Simulation summary

PdNiSn$_{2}$ (space group P2$_{1}$/m) | DFT (PBEsol) | heat of formation: -0.4 eV per atom
rhombohedral Bi (space group R$\bar{3}$m), -0.75% biaxial strain in the (0001) plane | DFT (PBEsol) | lowest optical-branch frequency at the BZ center (negative for an imaginary mode): 70.27 cm-1
NiZnGa2 (space group P-3m1) | AM05 | cell volume per atom: 15 Å³/atom
LiCu3 (space group I4/mmm), -1.5% biaxial strain in the (110) plane, other dimensions held | DFT (PBEsol) | DOS within ~0.2 eV of E$_{F}$: 0.305 states/eV per atom | mean carrier speed at the Fermi energy: 8.875 10⁵ m/s
SnSSe, 2D sheet | HSE06@PBE | calculated VBM–CBM gap: 1.7 eV
Sc$_{4}$GaN$_{5}$ (space group R$\bar{3}$m) | DFT-LDA | ρ$_{calc}$: 5.024 g/cc | average nearest-neighbor distance: 2.187 Å | cell length a: 3.117 Å | length of lattice vector c: 37.68 Å | ⟨d⟩ from the Ga site to its 6 NNs: 2.144 Å
ZrSn$_{3}$C$_{4}$ (space group P$\bar{4}$3m), +1% uniaxial strain along [001] | DFT-LDA (remark: doubtful: it includes the strain energy of another functional's geometry) | elastic strain energy: 1.422 meV/atom
zinc-blende SiGe, +1.2% biaxial strain in the (110) plane | DFT-LDA | elastic strain energy: 3.607 meV/atom | half-trace of the in-plane stress tensor (compression negative): 2.308 GPa
Ni$_{2}$PAs (space group C2/m), at 6 GPa | MACE-MPA-0 (machine-learned potential) | cell volume per atom: 13 Å³/atom
ZrSeTe, 2D sheet | DFT (PBEsol) (remark: doubtful) | E$_{vac}$ − E$_{VBM}$: 5.6 eV
La2MnAlO6 (space group P4/mmm) | DFT (PBE) | magnetic moment: 0.3 μB per atom
Se$_{5}$S (space group P1), -2% uniaxial strain along [001] | r2SCAN+D3(BJ) | lattice parameter b: 6.529 Å | length of lattice vector c: 6.428 Å | ρ$_{calc}$: 4.438 g/cc | average nearest-neighbor distance: 2.302 Å | smallest first-neighbour distance of sulfur: 2.228 Å | distance from S to its farthest first-shell neighbor: 2.232 Å